r2SCAN gives Mn₂Pd₅Zn (Pbam, orthorhombic) a formation energy of -0.5 eV/atom.

HSE06+D3 predicts that ammonium fluorotitanate (P3̄m1, trigonal) has a calculated band gap of 7.3 eV.

r2SCAN+rVV10 gives Zr₂Ga₃ (Fdd2, orthorhombic) a ratio of the second-greatest to the greatest of the three principal plasma energies of 0.78, a share of sunlight that a flat surface absorbs of 47 %, a plasmonic quality −ε1/ε2 at 800 nm of 0.00, a reflectance at 800 nm of 53 % and a contrast of the reflectance between polarisations at 800 nm of 5 points.

HSE06 with spin-orbit coupling where it matters, over all directions predicts that SmZnAsO (P4/nmm, tetragonal) (remark: without spin-orbit coupling) has an electron effective mass of 0.29 m_e.